Computed values

At the r²SCAN+U level, trigonal NaVWCl$_{6}$ (P312) shows a largest atomic moment of 2.52 μB and a magnetisation of 0.30 T. At the DD-r²SCANH level, monoclinic BeClF (Cc) shows a computed band gap of 10.4 eV.